Computed values

r²SCAN gives the (11-20) surface of Mn3Fe4 (R3m) (4.9 Å film) (remark: not the ground state) a density of electronic states g(E) within roughly 0.2 eV on either side of the Fermi level of 0.681 states/eV per atom, a spin polarization P close to the Fermi level of -47.57 % and a largest local spin magnetic moment μ_spin of 4.227 Bohr magnetons.
BLYP gives a (11-20)-oriented hexagonal Ti4SbN2S surface (P-6m2, hexagonal) (film 6.4 angstroms in thickness) a calculated electronic band gap of 0.0 eV.
r²SCAN predicts that monoclinic Os2SiGe (P2_1, monoclinic) (remark: doubtful) has an electron effective mass m* of 1.35 m0.
HSE predicts that the (110) surface of Y2HfP3 (I4/mmm) (13.6 Å film) (remark: doubtful: it includes the strain energy of another functional's geometry) has a surface energy γ of 0.7 J m-2.
GGA-PBEsol predicts that a neutral Zr-on-Co antisite (site 4 of 4) in Zr3NbCo8 (Cm) (36-atom cell) has a density of electronic states g(E) within roughly 0.4 eV on either side of the Fermi level of 1.235 states/eV per atom.
r²SCAN predicts that P substituting for Se in CsCrSe2 (R-3m) (1 in 14) has a ΔE_sub of 2.0 eV.
HSE predicts that a substitutional Al impurity at the Pt site in cubic RhPtSi (rhodium platinum silicide) (F-43m, cubic) (1/8 substitution) has a density of electronic states g(E) within roughly 0.4 eV on either side of the Fermi level of 0.192 states/eV per atom.
r2SCAN+D3(BJ) predicts that a substitutional Te impurity at the Se site in orthorhombic Ta3WS6Se2 (Imm2, orthorhombic) (1/4 substitution) has a density of electronic states g(E) within roughly 0.4 eV on either side of the Fermi level of 0.458 states/eV per atom.